Crystal & Space group & Case & experiment & Theory & Remark & Result \\
\hline
trigonal Ba$_{3}$Hf$_{2}$ZrO$_{9}$ & P-3m1 & Cl$_{\mathrm{O}}$ (next to 1 Hf and 1 Zr), 1/18 substitution & - & HSE06 & doubtful: it includes the strain energy of another functional's geometry & substitution energy 4.72 eV \\
rhombohedral Ge$_{11}$Si$_{5}$ & R3m & Al$_{\mathrm{Ge}}$ (site 8 of 11), Al doping level: 9.09% & - & AM05 & - & computed gap between filled and empty levels 0.000 eV \\
rhombohedral CdIn$_{2}$GeO$_{6}$ & R3 & neutral V$_{\mathrm{Cd}}$, 40 atoms per supercell & - & PBEsol & - & computed widest gap near the Fermi level 1.123 eV; computed gap between filled and empty levels 0.000 eV \\
1T-HfSe$_{2}$ & P-3m1 & - & band gap = 1.13 eV & HSE06+D3(BJ) & - & computed widest gap near the Fermi level 1.170 eV; computed gap between filled and empty levels 1.170 eV \\
(101) tetragonal MoCr$_{8}$ surface & I4/mmm & film 8.1 angstroms in thickness & - & r2SCAN & - & work function 4.09 eV \\
(100) tetragonal LaCuIrGe$_{2}$ surface & I-4m2 & film 4.2 angstroms in thickness & - & HSE06 & doubtful: it includes the strain energy of another functional's geometry & surface energy 1.12 J/m2 \\
(010) monoclinic Mn$_{2}$TiSe$_{4}$ surface & Cm & film 7.0 angstroms in thickness & - & r2SCAN & - & surface energy 0.36 J/m2 \\
monoclinic InRhF$_{6}$ & C2/m & - & - & HSE06+D3 & - & lattice constant a 5.160 Å; lattice constant b 8.441 Å; lattice constant c 5.125 Å; density 5.067 g/cm³; mean distance to the nearest neighbour 1.985 Å; β of the conventional cell 103.1 ° \\
Bi5SbS2Te7 & Cm & sheet, 1 layer & - & rVV10 & - & cleavage energy 0.41 J/m2 \\
(100) tetragonal Ba$_{2}$CaReO$_{6}$ surface & - & film 8.8 angstroms in thickness & - & PBEsol & - & work function 2.92 eV \\
Sc$_{4}$RhGa$_{3}$ & - & thin film exposing the (110) face, film thickness ~9 Å & - & HSE12s & - & density of states within about 0.2 eV of the Fermi level 0.558 states/eV per atom \\
Bi2OS2 & C2/m & - & - & r²SCAN+D3(BJ) & doubtful: it includes the strain energy of another functional's geometry & energy of formation -0.76 eV/atom \\
Ti6CoSe2 & P-62m & (10-10) surface, 11.9 Å film & - & PBEsol & - & surface energy 1.55 J/m2 \\
SrBeAsH & P3m1 & (11-20) surface, 5.9 Å film & - & r²SCAN+D3(BJ) & - & electron affinity 2.94 eV \\
(10-11) rhombohedral Nb$_{7}$Mn$_{6}$ surface & R-3m & film 4.2 angstroms in thickness & - & PBEsol & - & net moment 0.56 μB/atom \\
rhombohedral AgVF$_{6}$ & R-3 & neutral v$_{\mathrm{Ag}}$, 32-site supercell, all Δμ = 0 relative to the elemental phases & - & HSE06 & doubtful: it includes the strain energy of another functional's geometry & defect formation energy 2.54 eV \\
(001) orthorhombic YNiAl$_{3}$ surface & Pnma & film 21.1 angstroms in thickness & - & LDA & doubtful: it includes the strain energy of another functional's geometry & surface energy 1.94 J/m2 \\
cubic V$_{6}$WSi & Pm-3 & neutral v$_{\mathrm{V}}$, 32 atoms per supercell & - & r2SCAN & - & density of states within about 0.4 eV of the Fermi level 0.955 states/eV per atom \\
rhombohedral Ti$_{2}$CoNi$_{2}$Si$_{10}$ & R-3m & neutral Ti$_{\mathrm{Si}}$ (next to 1 Ni, 3 Si and 3 Ti), 45 atoms per supercell & - & r2SCAN & - & density of states within about 0.4 eV of the Fermi level 0.313 states/eV per atom; spin polarisation near the Fermi level -4.44 %; net spin moment of the cell 3.21 μB; largest spin moment on one atom 1.378 μB \\
triclinic Pb$_{7}$S$_{2}$Te$_{5}$ & P-1 & Al$_{\mathrm{Pb}}$ (next to 6 Te), 1/14 substitution & - & PBEsol & - & substitution energy 0.54 eV \\
tetragonal Mn$_{4}$CuAl$_{5}$ & P4/mmm & neutral V$_{\mathrm{Cu}}$, 40-site supercell, all Δμ = 0 relative to the elemental phases & - & PBEsol & - & defect formation energy 0.61 eV \\
cubic V$_{3}$Mo$_{5}$ & Im-3m & neutral v$_{\mathrm{Mo}}$ (next to 8 Mo), molybdenum-rich, 32 atoms/cell & - & PBEsol & doubtful: the cell, or its vacuum, may be too small for this result & defect formation energy 3.65 eV \\
monoclinic Ca$_{2}$Hf$_{3}$O$_{8}$ & C2/m & - & - & PBEsol & - & volume 13.9 Å³/atom \\
monoclinic CoPdNi & C2/m & - & - & r2SCAN & - & density of states within about 0.2 eV of the Fermi level 0.787 states/eV per atom; spin polarisation near the Fermi level -67.38 %; largest spin moment on one atom 2.126 μB \\
tetragonal Sr$_{2}$VInAl$_{2}$S$_{8}$ & P-42m & - & - & vdW-DF & - & volume 26.3 Å³/atom \\
(100) tetragonal ScHfTi$_{2}$Sb$_{2}$ surface & I4mm & film 5.9 angstroms in thickness & - & r2SCAN & - & density of states within about 0.2 eV of the Fermi level 1.466 states/eV per atom \\
(010) monoclinic Rh$_{4}$NiZn surface & C2/m & film 11.8 angstroms in thickness & - & PET-OMat-S (machine-learned potential) & - & surface energy 2.33 J/m2 \\
(110) orthorhombic NbRh surface & Pmma & film 5.1 angstroms in thickness & - & r2SCAN & - & surface energy 2.55 J/m2 \\
16H polytype of CdI$_{2}$ & P6$_{3}$mc & nanosheet, 2L & - & r²SCAN+rVV10 & - & ionization energy 6.67 eV \\
(11-20) rhombohedral Co$_{4}$Pd surface & R-3m & film 8.9 angstroms in thickness & - & PBEsol & - & density of states within about 0.2 eV of the Fermi level 1.002 states/eV per atom; spin polarisation near the Fermi level -67.17 %; largest spin moment on one atom 1.955 μB \\
cubic AgSnBi & F-43m & neutral Sn$_{\mathrm{Ag}}$, 24 atoms per supercell & - & PBEsol & - & density of states within about 0.4 eV of the Fermi level 0.351 states/eV per atom \\
Ti3GaO & Cmcm & - & - & MACE-MPA-0 (machine-learned potential) & - & bulk modulus 164 GPa \\